We ran rev-vdW-DF2 on the transition state for F penetration into the Sc-terminated ScSi(010) surface (axes c < a < b, the most weakly bound atom of an adsorbed layer of 5.2 F atoms/nm² (3 per cell), with the others left on the surface, between its most stable site up to 2.15 Å deep and that 2.15 to 4.3 Å deep) and found that its vibrational frequency of F in the fixed host (lower of two modes across the path) is 257 cm⁻¹ and its vibrational frequency of F in the fixed host (higher of two modes across the path) is 387 cm⁻¹.
When an interstitial O atom beneath the Ru(10-10) surface (the most weakly bound atom of an adsorbed layer of 14.4 O atoms/nm² (10 per cell), with the others left on the surface, most stable site up to 2.15 Å deep) is calculated with rev-vdW-DF2, the height of O above the clean surface's top atoms is -0.50 Å, the distance from O to the nearest Ru is 1.93 Å, the distance from O to the nearest O is 2.35 Å, the distance from O to the nearest other O of the layer is 2.35 Å and the Bader charge of O is -0.95 e.
We ran ωB97X-D3(BJ) on the transition state of the gas-phase abstraction MoHCp(CO)3 + Cl → MoCp(CO)3 + HCl (doublet path) and found that its magnitude of the imaginary frequency is 616 cm-1, its Mo-Cl distance (additional bond between the two reactants) is 2.90 Å, its Mo-Cl Mayer bond order (additional bond between the two reactants) is 0.57, its total Hirshfeld charge on the first reactant's atoms is 0.31 e and its net spin population on the first reactant's atoms is 0.65.
We ran HSE06 hybrid DFT on the vanadium interstitial in Ge (in its lowest form at each charge) and found that its change in formation energy at a hydrostatic volume change of -1.5% (charge +2, Fermi level at the valence band top) is 96 meV, its change in formation energy at a hydrostatic volume change of +1.5% (charge +2, Fermi level at the valence band top) is -92 meV, its change in formation energy at -2% biaxial strain in the (001) plane in the most favourable orientation (charge +2, Fermi level at the valence band top) is 370 meV, its change in formation energy at +2% biaxial strain in the (001) plane in the most favourable orientation (charge +2, Fermi level at the valence band top) is 198 meV, its change in formation energy at -1% strain under uniaxial stress along [110] in the most favourable orientation (charge +2, Fermi level at the valence band top) is 176 meV and its change in formation energy at +1% strain under uniaxial stress along [110] in the most favourable orientation (charge +2, Fermi level at the valence band top) is 47 meV.
When a Sc_Zn center in sphalerite (ZnS) (in its lowest form at each charge) is calculated with r2SCAN meta-GGA (remark: not checked against measurements), the isotropic principal value of the elastic dipole (positive if it expands the crystal) (charge +1, Fermi level at the valence band top) is 6.6 eV.
When vacancy-mediated Cd diffusion in AlTi2C in P6_3/mmc, No. 194 (on Al's site, paired with a vacancy of Al) is calculated with r2SCAN meta-GGA (remark: not checked against measurements; activation energies built on it missed their lab check), the migration barrier (within the (001) plane) is 0.85 eV and the top of the highest hop in which the guest moves (above the lowest guest-vacancy pair) is 0.59 eV.
We ran HSE06 hybrid DFT on Fe on Pb's site in PbZrO3 in Pbam (on the 4g site with 4 O neighbours at a mean 2.50 Å) (remark: less sure for a partly filled d or f shell; a charge may not be stable; the host's gap is unsure; this method missed its lab check) and found that its transition level above valence band (-1/-3) is 3.64 eV and its transition level below conduction band (-1/-3) is 0.28 eV.
When the Ga_Zr–V_O center in monoclinic ZrO2 (charge -2, spin 1/2, on the O site with 3 Zr at a mean 2.09 Å, about C1 symmetry, nucleus: Zr with 7 O at 2.04 to 2.27 Å, 3.46 Å from the atom with the most spin) is calculated with r2SCAN on HSE06 geometries (remark: hardly checked against measurements for such a metal; the orbital term is left out, and may be large; the isotropic part lacks core polarization; in a test radical the isotropic part was over 25% off the all-electron value), the axial ⁹¹Zr hyperfine coupling b (A∥ = a + 2b) is 0.79 MHz.
We ran r2SCAN meta-GGA on cleavage along the (001) plane of PtSi in Pnma, No. 62 (MnP-type structure, axes b < a < c, cut between atomic planes 0.98 Å apart, with Si outermost on both sides) (remark: in r2SCAN the structure is unstable, or nearly so, even before it's strained) and found that its density of broken bonds is 39.5 per nm².
When the band of the Hf-Cl stretch of Cl bonded to Hf (mixed with the motion of the slab's own bonds; 2 modes per cell) at the reacting site after the step HfCl4 → HfCl3* + Cl* on bare α-Al2O3(0001) slab (1.4 nm² cell) is calculated with GGA-PBEsol (remark: not checked against measurements; other bonds also changed, which the equation doesn't show; the product may have lower forms; less sure, as it couples to atoms that were held; rough, from few k-points), the infrared intensity (per cell, summed over both in-plane directions) is 130 km/mol.
We ran rev-vdW-DF2 on Ni overlayer of adatoms on Al-terminated NiAl(100) (1.0 nm² cell) (remark: the program warned about an electronic state) and found that its work function (20.1 per nm²) is 4.93 eV and its mean Bader charge per adsorbate (20.1 per nm²) is -0.58 e.
We ran r2SCAN+rVV10 on the reaction PH2C(CH3)3(g) → PHC(CH3)3* + H* (dissociative adsorption; PHC(CH3)3 goes to the Si rest atom and H to the Si adatom) at an adatom and the nearest rest atom (bare Si and bare Si) on clean Si(111)-2×2 with adatoms (1.54 nm² cell) (remark: the path was followed in a higher electronic state; the surface has already gained unpaired spins) and found that its zero-point correction to the activation barrier (from the adsorbed state) is -0.11 eV and its zero-point correction to the adsorption energy before reaction is 0.04 eV.
When a shorted capacitor of wurtzite Zn0.67Mg0.33O (0001) between Zr-ended ZrN(111) electrodes (8 cation planes thick, ordered alloy with zigzag chains of the rarer cation, rock-salt ZrN strained to fit the film, single domain, at the interface that the polarization points toward) is calculated with r2SCAN+rVV10 (remark: not checked against measurements; an interface reacted), the distance from the film's outermost cations to the electrode's first plane is 3.15 Å, the buckling of the electrode's first plane is 0.01 Å, the Bader charge of the nearer half of the electrode is 12.08 e/nm², the mean Bader charge of the film's outermost O is -1.43 e and the greatest height of the film's O beyond its outermost cations is 2.02 Å.
When the reaction MoF5* → MoF4* + F* on Si-terminated tetragonal MoSi2(112) precovered with 6.5 CH3 per nm² (1.24 nm² cell) is calculated with harmonic transition-state theory on rev-vdW-DF2 (remark: this method missed its lab check on clean surfaces' barriers; the surface itself rearranges; the layer rearranges into a higher form than its reference, and a lower one may exist; the layer has a lower arrangement that the search missed; the saddle has no imaginary mode on a rigid slab; may include a further rebuilding of the surface; may be too fast, as any rise to the separated fragments isn't counted), the log10 of the forward rate constant in s⁻¹ (200 °C) is 9.0, the log10 of the forward rate constant in s⁻¹ (300 °C) is 9.6 and the log10 of the forward rate constant in s⁻¹ (400 °C) is 10.0.
When an O atom (neighbours In at 2.15 Å (which has 6 O), In at 2.18 Å (6 O), Zn at 2.20 Å (5 O), In at 2.24 Å (6 O)) in a-InGaZnO (In:Ga:Zn = 4:1:1) (defect-free, quenched sample 6, 1 eV broadening, energy scale calibrated to ZnO's measured peak) is calculated with LAK with a full core hole on r2SCAN geometries (remark: not checked against measurements; a learned potential made the glass), the peak cross-section of the O K-edge absorption (1st of 2 peaks) is 1.41 Mb and the peak cross-section of the O K-edge absorption (2nd of 2 peaks) is 0.78 Mb.
When bond cleavage in HCOOH* yielding HCOO* and H* on the (110) facet of Mo after preadsorption of 2.3 C5H4Et per nm² (1.75 nm² cell) is calculated with RPBE//rev-vdW-DF2 (remark: not checked against measurements), the reaction energy (each species adsorbed separately) is -0.64 eV.